DFT results

| Crystal | Space group | Case | Method | Result |
|---|---|---|---|---|
| tin monophosphide | Fm-3m | on the lattice of SnAs | PW91 | density of states N(E) averaged over approximately EF ± 0.2 eV 0.371 states/eV per atom; average band velocity magnitude at EF 12.54 10⁵ m/s |
| LiBiSn2O6 | R3 | - | SevenNet-0 (machine-learned potential) | average volume per atom 13.0 Å3/atom |
| TiPtGe | F-43m | on the lattice of HfPtGe | DFT (PBE) | calculated bandgap 0.78 eV |
| Cu2Br3 | R-3c | - | PET-OMat-S (machine-learned potential) | lowest zone-centre optic mode frequency (negative when imaginary) 43.50 cm-1 |
| CrVS4 | P-6m2 | -1.5% biaxial strain in the (0001) plane | DFT-LDA | average volume per atom 15.0 Å3/atom |
| Zn3SSeTe | P3m1 | - | PET-OMat-S (machine-learned potential) | E_f -0.62 eV/atom |
| Au4AgPdSn2 | R3m | - | DFT (PBEsol) | theoretical density 14.26 g/cc; average nearest-neighbor distance 2.814 Å; unit-cell parameter a 4.663 Å; length of lattice vector c 23.00 Å; mean radius of the first coordination shell around the gold site 2.969 Å |
| SiIn | I-4m2 | at 1 GPa | DFT (PBEsol) | average volume per atom 20.3 Å3/atom |